The (010) surface of Co4PdNi (Amm2) (5.1 Å film) was studied in PBEsol+DMFT, where its calculated band gap equals 0.00 eV.
A (100) slab of ordered Mn2Ga0.5Al2.5 (C2/m, No. 12) (film 17.7 angstroms in thickness) was studied in optPBE-vdW, where its calculated band gap equals 0.00 eV.
Within HSE, Al2RhIrFe2Hf2 (P-4m2, No. 115) is found to have a calculated band gap of 1.09 eV.
Within GGA-PBEsol, a (001)-oriented film of PtNi (thickness: approx. 8 Å) is found to have a calculated band gap of 0.00 eV.
ordered HfTa0.5Nb0.5Ge (Immm, No. 71) was studied in HSE, where its calculated band gap equals 0.00 eV.
A (11-20) slab of ordered BaS0.25Se0.75 (R-3m, No. 166) (film 6.9 angstroms in thickness) was studied in GGA-PBEsol, where its calculated band gap equals 1.10 eV.
Within r²SCAN+D3(BJ)-ATM, a (001) slab of Mg2GeO4 (Fddd, No. 70) (film 13.5 angstroms in thickness) is found to have a calculated band gap of 3.67 eV. Experiment gives Mg2GeO4 (spinel, Fd-3m) an optical gap of 5.1 eV (film, spectroscopic ellipsometry).
Within HISS, the (100) surface of CoPt2 (I4/mmm) (5.4 Å film) is found to have a calculated band gap of 0.00 eV.